When a full inhibitor layer of trichloro(propyl)silane (bound by Si(nPr)Cl3 + H* → SiC3H7Cl2* + HCl) on methylated a-SiO2 (SiOCH model) with 2.8 Si-CH3 and 1.4 OH per nm² (1.45 nm² cell, 0.7 molecules per nm²) is calculated with r2SCAN+rVV10 (remark: another form might fill its gaps; one patch of a glass that a learned potential made; the slab may have a lower form; this layer may not form), the fraction of the surface shadowed by the molecules' van der Waals spheres is 0.27, the largest opening diameter is 8.5 Å and the average height of each molecule's highest atom above the surface is 2.6 Å.
We ran r2SCAN on defect complex of Sn_Ga and H near the interface of amorphous Al2O3 on amorphous InGaZnO4 (0.6 Å into the amorphous InGaZnO4 from interface 1) (remark: one site in one model; one charge is only metastable; includes a wider rearrangement of the stack; the same calculation in HSE06 missed its lab check) and found that its (+2/+1) charge transition level above the VBM of amorphous InGaZnO4 is 2.79 eV.
We ran ωB97M-V/SMD//B3LYP-D4 on the aqueous-phase reaction of HF2⁻ with Ge(GeH3)(OH)2-GeH3 (Ge cluster model) that breaks the Ge-Ge bond (3 further explicit waters, etchant at 1 mol/L, associative path) (remark: this method missed its lab check; a lower path may exist; ωB97M-V's barriers for Ge and SiGe are far above those from measured etch rates) and found that its gas-phase electronic term ΔE‡_gas of the Gibbs energy of activation at 25 °C is -21.1 kJ/mol, its continuum solvation term of the activation Gibbs energy ΔG‡ at 25 °C is 91.5 kJ/mol, its ZPE contribution to ΔG‡ at 25 °C is 7.2 kJ/mol, its finite-temperature enthalpy correction to the Gibbs free energy barrier (without ZPVE) at 25 °C is 1.5 kJ/mol and its entropy term (-TΔS) of the free energy barrier at 25 °C is 51.7 kJ/mol.
We ran PBEsol on (Y, F)-codoped Pbcn HfO2 with 6.25% of the cations replaced by Y and 3.12% of the anions by F (stress-free, one quasi-random Hf30Y2O62F2 cell) (remark: not checked against measurements) and found that its smallest pseudocubic lattice constant is 4.934 Å, its second-longest pseudocubic lattice parameter is 5.216 Å and its longest pseudocubic lattice parameter is 5.712 Å.
We ran PBEsol Born charges on the cell's unreacted Si-H bonds (14, held in place) around the step BH3(g) + H* → BH2* + H2(g) (at a surface Ge atom next to Si) on H/Si(001)-(2×1) (2.4 nm² cell) (remark: not checked against measurements; the product may have lower forms; rough, from few k-points) and found that its summed IR stretch intensity (after the step, E ⊥ surface) is 174 km/mol.
We ran r2SCAN on r2SCAN+rVV10 geometries on the reaction Si-N + HCl → Si-Cl + H-N of one molecule with one Si-N bond in hydrogenated amorphous silicon carbonitride (SiCN:H) with 39% H (modelled as Si36N22C28H54) (mean over 3 typical bonds) (remark: the same calculation in r2SCAN+rVV10 missed its lab check on reaction energies; the glass is a bond-switching model; many such bonds gave no path) and found that its reaction energy ΔE referenced to the isolated molecule and the bare glass, negative if favorable is -0.35 eV.
When one phosphorus atom incorporated on the nickel sublattice of NiAl at 4.3 Å below the aluminum-terminated (100) face is calculated with RPBE on rescaled rev-vdW-DF2 geometries (remark: the same calculation in rev-vdW-DF2 missed its lab check on pure metals; the clean slab may be magnetic), the P_Ni defect formation energy with chemical potentials from gas-phase PH3 minus 3/2 H2 for P and the ferromagnetic elemental solid for Ni is 2.36 eV.
When the aqueous cleavage of the Si-N bond of Si(NH2)3-NHSiH3 (a cluster model of silicon nitride) by NH2OH (by its O) (3 further explicit waters, etchant at 1 mol/L, associative path) is calculated with ωB97M-V/SMD//B3LYP-D4 (remark: this method missed its lab check; ωB97M-V's Si-N barriers are far below those from measured etch rates), the gas-phase electronic term ΔE‡_gas of the Gibbs energy of activation at 25 °C is 83.7 kJ/mol, the continuum solvation term of the activation Gibbs energy ΔG‡ at 25 °C is -70.7 kJ/mol, the ZPE contribution to ΔG‡ at 25 °C is 6.2 kJ/mol, the finite-temperature enthalpy correction to the Gibbs free energy barrier (without ZPVE) at 25 °C is -0.8 kJ/mol and the entropy term (-TΔS) of the free energy barrier at 25 °C is 52.6 kJ/mol.
We ran r2SCAN+rVV10 on t-Hf0.5Zr0.5O2:Be (P42/nmc) with 3.12% Be on the cation sublattice and 1.56% charge-compensating V_O on the O sublattice (clamped to the polar phase's (111) plane at -2% biaxial strain, in its own lowest orientation, one quasi-random Zr16Hf15BeO63 cell) (remark: the tetragonal cell is distorted, and is tetragonal only on average) and found that its mean Z* of Be is 2.07 e, its mean Z* of Hf is 5.18 e, its mean Z* of Zr is 5.29 e and its mean Z* of O is -2.61 e.
We ran HSE06 on r2SCAN geometries on a Ga atom (bonded to 4 O; 2.95 Å from the defect) at an O vacancy holding two H (charge 0; as two H on metals; the missing O was bonded to 1 In, 1 Ga and 2 Zn; nearest metals In at 1.9 Å, Zn at 2.4 Å, Zn at 2.4 Å, Ga at 2.7 Å and Zn at 3.4 Å) in amorphous In-Ga-Zn oxide (In:Ga:Zn = 1:1:2) (remark: such values missed their lab check; a learned potential made the glass; includes a lasting rearrangement of the glass; the sign means little, as η is near 1) and found that its gallium-71 quadrupolar coupling C_Q is 12.6 MHz.
We ran rev-vdW-DF2 on CCN(ads) on Rh(211) and found that its shortest interfacial C–Rh bond, adsorbate C to surface Rh is 1.99 Å, its shortest interfacial N–Rh bond, adsorbate N to surface Rh is 2.07 Å, its intra-adsorbate C–C bond length is 1.38 Å and its C–N bond distance in the adsorbate is 1.26 Å.
When interstitial H near the SiO2/Si(111) interface (5.3 Å into the amorphous SiO2 from interface 2, bonded to 1 O at charge +1, bonded to 1 Si at charge -1) is calculated with HSE06 (remark: one site in one model; one charge is only metastable; this method missed its lab check; includes rebonding), the mass-weighted structural difference between the equilibrium geometries in charge states +1 and 0 is 3.5 amu^½ Å.
When the gas-phase reaction ZrF3 → ZrF2 + F is calculated with PBE0-D3(BJ) (remark: not checked against measurements; a ground state's spin is unsure), the molar enthalpy of reaction at 298 K is 657.8 kJ/mol and the entropy of reaction at 298 K and 1 bar is 136 J/(mol K).
We ran r2SCAN+rVV10 on one K atom on suspended single-layer 1T-PtSe2 with a closest-spaced pair of V_Se, one per face (where it lands) and found that its Bader charge of K is 0.87 e, its site-projected moment of K (Hirshfeld scheme) is 0.01 μ_B, its spin moment of the whole cell (N↑ − N↓) is 1 μ_B and its shortest K-Pt distance is 3.42 Å.
We ran rev-vdW-DF2 on the transition state for diffusion of F into the Si-terminated C54-TiSi2(111) surface (axes a < b < c, the most weakly bound atom of an adsorbed layer of 4.4 F atoms/nm² (3 per cell), with the others left on the surface, between its most stable site up to 2.15 Å deep and that 2.15 to 4.3 Å deep) (remark: the clean surface is partly reconstructed) and found that its F height above the topmost atoms of the clean surface is -2.88 Å, its closest fluorine–silicon contact distance is 1.99 Å, its closest fluorine–titanium contact distance is 2.04 Å, its distance from F to its nearest F neighbor in the adlayer is 5.30 Å and its Bader charge on F is -0.91 e.
When Al/Ir-terminated IrAl(110) with one Ir atom 4.4 Å below the surface replaced by S is calculated with RPBE on rescaled rev-vdW-DF2 geometries (remark: the same calculation in rev-vdW-DF2 missed its lab check on pure metals), the substitution energy ΔE_sub (S reservoir: H2S gas minus H2, Ir reservoir: solid Ir) is 4.12 eV.
We ran HSE06 on interstitial W in AlSb [F-43m] (remark: a lower state may be missing; this method missed its lab check on levels) and found that its PL FWHM (300 K, electron capture, initial charge +1) is 0.21 eV.
When a Zn atom (bonded to 4 O; 3.17 Å from the defect) at an O vacancy holding two H (charge +2; as one H on metal and a hydroxyl; the missing O was bonded to 2 In and 1 Ga; nearest metals Ga at 1.7 Å, In at 2.1 Å, Zn at 3.2 Å, In at 3.3 Å and Zn at 3.4 Å) in amorphous InGaZnO_x (In/Ga/Zn molar ratio 5/1/6) is calculated with LAK on r2SCAN geometries (remark: such values missed their lab check; a learned potential made the glass), the nuclear quadrupole coupling constant C_Q of ⁶⁷Zn is 27.4 MHz.
We ran PBEsol on the band of the Mo-Cl stretch of Cl bonded to Mo (one mode per cell) at the reacting site after the step MoO2Cl2 → MoOCl2* + O* on bare Ru(0001) (1.0 nm² cell) (remark: such values missed their lab check in r2SCAN+rVV10; the product may have lower forms) and found that its harmonic normal-mode frequency is 402 cm⁻¹.
When an isolated neutral Te–Re atom pair (lowest electronic state found, head-on collision, by centre-of-mass energy) is calculated with scalar-relativistic CCSD(T) (remark: not checked against measurements; lacks spin-orbit coupling, which matters here), the internuclear separation at closest approach for E = 1 eV is 2.010 Å, the internuclear separation at closest approach for E = 3 eV is 1.924 Å, the internuclear separation at closest approach for E = 10 eV is 1.757 Å, the internuclear separation at closest approach for E = 30 eV is 1.544 Å and the internuclear separation at closest approach for E = 100 eV is 1.265 Å.
We ran ωB97M(2) with measured sublimation enthalpies and rev-vdW-DF2's formation energy of the solid on the reaction 2 Ru(dmbd)(CO)3(g) + 3 SiH3CH3(g) → Ru2Si3(s) + 15/2 C2H2(g) + 6 CO(g) + 23/2 H2(g) (dmbd: 2,3-dimethylbutadiene) (remark: the same calculation in ωB97M-V missed its lab check) and found that its ΔHr at 298 K is 20.29 eV.
When a N-on-Se substitution (NSe) in 2H-tungsten diselenide [P6_3/mmc, hexagonal] (2H polytype, at the measured lattice, charge -1, atom: W with 1 N at 2.02 Å and 5 Se at 2.54 to 2.55 Å, 2.0 Å from the defect) is calculated with HSE06 ΔSCF on r2SCAN geometries (remark: such values missed their lab check, which had only other elements), the W 4f core-level shift (CLS) referenced to the ideal bulk crystal is -0.27 eV.
We ran r2SCAN on the V_C–O complex in tungsten carbide [P-6m2, hexagonal] (O next to 6 W and 8 C, including the vacancy's formation, O taken from O2 gas, removed C referred to the pure element) (remark: not checked against measurements) and found that its dissolution energy neglecting zero-point vibrations is -2.11 eV and its E_sol (with ZPE) is -2.08 eV.
When O vacancy in the vicinity of the a-InGaZnO4/a-HfO2 interface (0.0 Å into the amorphous HfO2 from interface 1, at a site bonded to 2 Hf + 1 In + 1 Zn) is calculated with HISS (remark: one site in one model; includes a wider rearrangement of the stack; not converged with the cell's size; a lower structure may be missing; the same calculation in HSE06 missed its lab check), the effective U for charge state +1 is -1.59 eV.